DFT results

r2SCAN predicts that FeIr5 (Cmmm) has an energy of formation of -0.06 eV/atom.
r2SCAN gives Al2O5Zn2 (C2/m) an energy of formation of -2.57 eV/atom.
r2SCAN gives Mg3N3Sc (P3_1) an energy of formation of -1.06 eV/atom.
r2SCAN predicts that Bi2CrS6Sb (P2_1/m) has an energy of formation of -0.54 eV/atom.
r2SCAN+rVV10 predicts that LaNbF7 (P-1) has an energy of formation of -3.83 eV/atom.
r2SCAN+rVV10 predicts that As3Au5Fe2 (Pmn2_1) has an energy of formation of -0.03 eV/atom.
r2SCAN predicts that In4N5Y (Cmc2_1) has an energy of formation of -0.42 eV/atom.
r2SCAN+U gives ScVO3 (P63mc) an energy of formation of -3.12 eV/atom.